Computed values

According to r2SCAN with HSE06 band edges, Nb on Ti's site in Ca3Ti2O7 (Cmc21) (in the growth that favours it most) (remark: further charges may be stable) has a formation energy with Fermi level at valence band top (charge +1) of -3.65 eV.
At the r²SCAN level, the 197Au Mössbauer spectrum of Au2Pd8Te (C2/m, No. 12) shows a quadrupole splitting (Au) of -0.05 mm/s, a field gradient Vzz (Au) of -0.47 ×10²¹ V/m² and a field gradient's asymmetry (Au) of 0.47.
According to r²SCAN, CsKIrF6 (P312) has a sizes of spin moments (with spin-orbit coupling, Ir) of 0.08 μB and a net spin moment (with spin-orbit coupling) of 0.16 μB per formula unit.
At the HSE06 with spin–orbit coupling level, p-type conduction in F4PbPd (I4/mcm, No. 140) shows a highest power factor over relaxation time (300 K) of 4.1 ×10¹⁰ W/(m K² s).
At the r2SCAN+rVV10 with HSE06 band edges level, GaS on PbBi2Te4 shows an electron barrier from the lower sheet into the upper of 1.543 eV.
According to r²SCAN, CsO8PtS2 (P-1, No. 2) has a rms displacement along one axis at 298 K (Cs) of 0.146 Å, a rms displacement along one axis at 298 K (Pt) of 0.109 Å, a rms displacement along one axis at 298 K (S) of 0.119 Å and a rms displacement along one axis at 298 K (O) of 0.143 Å.
According to r2SCAN with spin–orbit coupling, GdKSe4 (P4/nbm, No. 125) has an orbital moments (spins along c, Gd) of 0.015 μB and an orbital moments (spins along a, Gd) of 0.019 μB.
At the r2SCAN+rVV10 with HSE06 band edges level, R-3 CrBr3(0001) on Pnnm FeSe2(001) shows a valence offset (film less substrate) of -1.69 eV and a conduction offset (film less substrate) of -0.25 eV.
At the HSE level, the V_O-V_O complex in theta-aluminum oxide (remark: v_O–v_O(+4) is lower with its parts further apart; v_O–v_O(+4) may not be converged) shows a transition level above valence band (+4/+2) of 2.49 eV and a transition level below conduction band (+4/+2) of 4.09 eV.
According to r2SCAN with spin–orbit coupling, BLa3O3S3 (P-1, No. 2) has a undoped Seebeck coefficient (best conducting, 900 K) of -597 μV/K, a undoped Seebeck coefficient (second, 900 K) of -998 μV/K and a undoped Seebeck coefficient (third, 900 K) of 1145 μV/K.
At the r2SCAN+rVV10 level, I23 Bi12GeO20(100) deposited on Pnma strontium indate (001) shows a work of separation of 1.19 J/m² and an interface dipole of -0.70 eV.
According to r²SCAN, AuIrZn2 (P4/mmm, No. 123) has a quadrupole coupling size (Au) of 410 MHz and a highest NQR line (Au) of 205 MHz.
According to r²SCAN, the 197Au Mössbauer spectrum of Ba3Au2Al4 (C2/m) has a quadrupole splitting (Au) of -1.89 mm/s, a field gradient Vzz (Au) of -16.3 ×10²¹ V/m² and a field gradient's asymmetry (Au) of 0.75.
At the r2SCAN with HSE06 band edges level, a Zn_S center in ordered Mg0.25Zn0.75S (P-43m, No. 215) (remark: further charges may be stable) shows a transition level above valence band (+4/+2) of 0.13 eV and a transition level below conduction band (+4/+2) of 3.44 eV.
At the r2SCAN+rVV10 level, NSr3 (P6_3/mcm, No. 193) shows a plasma frequency of 2.06 eV, a rms Fermi velocity of 3.61 ×10⁵ m/s, a resistivity times mean free path of 44.2 ×10⁻¹⁶ Ω m², a lowest plasma frequency of 2.03 eV, a highest plasma frequency of 2.08 eV and a resistivity times mean free path along best axis of 42.6 ×10⁻¹⁶ Ω m².
According to r2SCAN+rVV10 with HSE06 band edges, the P2_1/c Pd7Se2(10-1)/Pm-3m cesium lead fluoride (100) contact (remark: this method failed a lab check: a barrier's change between two metals on one substrate) has an electron barrier of 1.93 eV.